{"formula": "Mg₃SiS", "sg": "Imma", "xc": "M06-SX", "computed electronic band gap [eV]": 0.25}
{"formula": "MgSrGe", "sg": "Pnma", "case": "(100) slab, t_film = 3.9 Å", "xc": "DFT-PBEsol", "computed electronic band gap [eV]": 0.00}
{"formula": "Ni₂Fe₂ZrHf₇As₄", "sg": "Cm", "xc": "DFT-r2SCAN", "computed electronic band gap [eV]": 0.00}
{"formula": "In₄Ag", "sg": "I4/m", "case": "(001) slab, t_film = 9.8 Å", "xc": "optB86b-vdW", "computed electronic band gap [eV]": 0.00}
{"formula": "Ga₂Au₆Ag₂Sb", "sg": "Cm", "xc": "DFT-PBEsol", "computed electronic band gap [eV]": 0.00}
{"formula": "Co₃Mn₂Ge", "sg": "P3̄m1", "case": "(101̄0) slab, t_film = 10.4 Å", "xc": "DFT-HSE06", "computed electronic band gap [eV]": 0.00}
{"formula": "Ba₂NH (barium nitride hydride)", "sg": "P3̄m1", "xc": "DFT-HSE06", "computed electronic band gap [eV]": 2.41}
{"formula": "CdTlSbCl₆", "sg": "P312", "xc": "DFT-HSE06", "computed electronic band gap [eV]": 3.90}